DFT results

When low-pressure magnesium boronitride is calculated with rSCAN, the computed smallest direct gap is 1.825 eV. We ran HSEsol on A15 Mo3Ir (pressurized to 2.5 GPa) (remark: without LO-TO splitting) and found that its top zone-centre optical mode is 234 cm^-1. We ran HSE06 hybrid DFT on A15 Mo3Sn in Pm-3n (-1.6% biaxial strain in the (110) plane) and found that its average volume per atom is 16.0 Å³/atom. When In6GaAlP8 in R3m is calculated with GGA-PBEsol, the bulk modulus B_0 is 70 GPa.